Simulation summary

| Crystal | System | Method | Remark | Log10 of the net rate per site in s⁻¹, ignoring competing reactions (150 °C) | Log10 of the net rate per site in s⁻¹, ignoring competing reactions (250 °C) | Log10 of the net rate per site in s⁻¹, ignoring competing reactions (350 °C) | Log10 of the net rate per site in s⁻¹, ignoring competing reactions (450 °C) |
|---|---|---|---|---|---|---|---|
| clean (111) surface of copper | reaction C2H5S* + H2O → EtSH + OH* at a full inhibitor layer of ethanethiol (bound by EtSH → C2H5S* + ½ H2; 6.1 per nm²), 1.48 nm² cell, gas at 10 Pa | transition-state theory on rev-vdW-DF2//r2SCAN+rVV10 | r2SCAN+rVV10 missed its lab check on layers' densities and losses; a lower path may exist | -13.8 | -10.1 | -7.7 | -6.0 |